1. Ca$_{2}$ScPt$_{4}$Si$_{3}$ [P-4m2]: r2SCAN abs(C$_{Q}$) for Sc 12.3 MHz, highest pure quadrupole resonance frequency of scandium 2.63 MHz
2. Ca$_{2}$Co$_{2}$GaC [Immm]: r2SCAN abs(C$_{Q}$) for Co 47.2 MHz, highest pure quadrupole resonance frequency of cobalt 9.65 MHz, EFG tensor eigenvalue V$_{zz}$ for Ga -13.7 ×10²¹ V/m², η of the EFG at Ga 0.64, abs(C$_{Q}$) for Ga 56.7 MHz, highest pure quadrupole resonance frequency of gallium 30.2 MHz
3. ordered Cs$_{0.5}$Rb$_{0.25}$K$_{0.25}$F [P2/m]: r2SCAN abs(C$_{Q}$) for K 1.62 MHz, highest pure quadrupole resonance frequency of potassium 0.819 MHz
4. K2VTe3O12 [R-3m]: r2SCAN abs(C$_{Q}$) for V 12.4 MHz, highest pure quadrupole resonance frequency of vanadium 2.65 MHz, EFG tensor eigenvalue V$_{zz}$ for Te -17.5 ×10²¹ V/m², η of the EFG at Te 0.21
5. La$_{2}$CoInO$_{6}$ [P2$_{1}$/c]: r2SCAN+U abs(C$_{Q}$) for Co 4.26 MHz, highest pure quadrupole resonance frequency of cobalt 0.882 MHz, EFG tensor eigenvalue V$_{zz}$ for In 1.02 ×10²¹ V/m², η of the EFG at In 0.43, abs(C$_{Q}$) for In 19.1 MHz, highest pure quadrupole resonance frequency of indium 3.14 MHz
6. SrCu$_{2}$SiS$_{4}$ [I222]: r2SCAN abs(C$_{Q}$) for Cu 46.0 MHz, highest pure quadrupole resonance frequency of copper 23.4 MHz, EFG tensor eigenvalue V$_{zz}$ for Si 0.21 ×10²¹ V/m², η of the EFG at Si 0.72, EFG tensor eigenvalue V$_{zz}$ for S 9.31 ×10²¹ V/m², η of the EFG at S 0.64
7. Sr$_{5}$Ga$_{2}$Bi [I4/mcm]: r2SCAN abs(C$_{Q}$) for Bi 65.7 MHz, highest pure quadrupole resonance frequency of bismuth 11.0 MHz
8. NbNiRuRh [Pmmm]: r2SCAN abs(C$_{Q}$) for Ni 1.26 MHz, highest pure quadrupole resonance frequency of nickel 0.654 MHz, EFG tensor eigenvalue V$_{zz}$ for Ru -5.05 ×10²¹ V/m², η of the EFG at Ru 0.79, abs(C$_{Q}$) for Ru 56.2 MHz, highest pure quadrupole resonance frequency of ruthenium 15.4 MHz
9. CaPt$_{2}$Cu$_{3}$ [P6/mmm]: r2SCAN abs(C$_{Q}$) for Cu 26.3 MHz, highest pure quadrupole resonance frequency of copper 13.2 MHz
10. Ti$_{3}$NiO [Cmcm]: r2SCAN abs(C$_{Q}$) for O 0.610 MHz, highest pure quadrupole resonance frequency of oxygen 0.169 MHz
11. C30H30CoF6N6O2 [P-1]: r2SCAN+rVV10 abs(C$_{Q}$) for O 7.51 MHz, highest pure quadrupole resonance frequency of oxygen 2.04 MHz
12. Mn$_{2}$VAl [P4/mmm]: r2SCAN abs(C$_{Q}$) for V 0.314 MHz, highest pure quadrupole resonance frequency of vanadium 0.067 MHz, EFG tensor eigenvalue V$_{zz}$ for Al 1.13 ×10²¹ V/m², η of the EFG at Al 0.00, abs(C$_{Q}$) for Al 4.01 MHz, highest pure quadrupole resonance frequency of aluminum 1.20 MHz
13. ordered ZrPdCuIn$_{0.5}$Al$_{0.5}$ [P-4m2]: r2SCAN abs(C$_{Q}$) for Cu 5.37 MHz, highest pure quadrupole resonance frequency of copper 2.80 MHz, EFG tensor eigenvalue V$_{zz}$ for In 0.29 ×10²¹ V/m², η of the EFG at In 0.00, abs(C$_{Q}$) for In 5.35 MHz, highest pure quadrupole resonance frequency of indium 0.892 MHz
14. C20H32Cl2CuN4O12 [P-1]: r2SCAN+rVV10 abs(C$_{Q}$) for Cl 4.49 MHz, highest pure quadrupole resonance frequency of chlorine 2.29 MHz
15. Tl$_{3}$SeI [P6$_{3}$/mmc]: r2SCAN+rVV10 abs(C$_{Q}$) for I 140 MHz, highest pure quadrupole resonance frequency of iodine 41.9 MHz
16. Sr$_{2}$Sc$_{2}$Bi$_{2}$S [I4/mmm]: r2SCAN+rVV10 abs(C$_{Q}$) for Sc 32.3 MHz, highest pure quadrupole resonance frequency of scandium 6.80 MHz, EFG tensor eigenvalue V$_{zz}$ for Bi -2.56 ×10²¹ V/m², η of the EFG at Bi 0.00, abs(C$_{Q}$) for Bi 26.1 MHz, highest pure quadrupole resonance frequency of bismuth 4.35 MHz
17. In$_{6}$ReO$_{12}$ [R-3]: r2SCAN abs(C$_{Q}$) for Re 1102 MHz, highest pure quadrupole resonance frequency of rhenium 331 MHz
18. ZrTa$_{2}$Ga [Cmcm]: r2SCAN abs(C$_{Q}$) for Ga 21.3 MHz, highest pure quadrupole resonance frequency of gallium 10.9 MHz
19. La$_{2}$GeRuO$_{8}$ [C2]: r2SCAN abs(C$_{Q}$) for Ru 153 MHz, highest pure quadrupole resonance frequency of ruthenium 44.1 MHz
20. Na2SrThBr8 [P2/m]: r2SCAN+rVV10 abs(C$_{Q}$) for Sr 60.4 MHz, highest pure quadrupole resonance frequency of strontium 9.93 MHz, EFG tensor eigenvalue V$_{zz}$ for Th 7.31 ×10²¹ V/m², η of the EFG at Th 0.74, abs(C$_{Q}$) for Th 549 MHz, highest pure quadrupole resonance frequency of thorium 152 MHz
21. CaMg$_{2}$In$_{2}$ [I4/mmm]: r2SCAN abs(C$_{Q}$) for Mg 2.89 MHz, highest pure quadrupole resonance frequency of magnesium 0.866 MHz, EFG tensor eigenvalue V$_{zz}$ for In -5.98 ×10²¹ V/m², η of the EFG at In 0.00, abs(C$_{Q}$) for In 112 MHz, highest pure quadrupole resonance frequency of indium 18.6 MHz
22. Mn2GaB2 [Cmmm]: r2SCAN abs(C$_{Q}$) for Ga 13.5 MHz, highest pure quadrupole resonance frequency of gallium 6.73 MHz, EFG tensor eigenvalue V$_{zz}$ for B -0.73 ×10²¹ V/m², η of the EFG at B 0.26, abs(C$_{Q}$) for B 0.713 MHz, highest pure quadrupole resonance frequency of boron 0.361 MHz
23. K$_{2}$Pt(SH)$_{6}$ [P-3]: r2SCAN+rVV10 abs(C$_{Q}$) for H 0.141 MHz, highest pure quadrupole resonance frequency of hydrogen 0.109 MHz, EFG tensor eigenvalue V$_{zz}$ for S -18.9 ×10²¹ V/m², η of the EFG at S 0.63, abs(C$_{Q}$) for S 31.7 MHz, highest pure quadrupole resonance frequency of sulfur 16.9 MHz
24. Sc$_{2}$TaGe$_{2}$ [P4/mbm]: r2SCAN abs(C$_{Q}$) for Ta 1408 MHz, highest pure quadrupole resonance frequency of tantalum 302 MHz, EFG tensor eigenvalue V$_{zz}$ for Ge 7.43 ×10²¹ V/m², η of the EFG at Ge 0.77, abs(C$_{Q}$) for Ge 35.2 MHz, highest pure quadrupole resonance frequency of germanium 5.58 MHz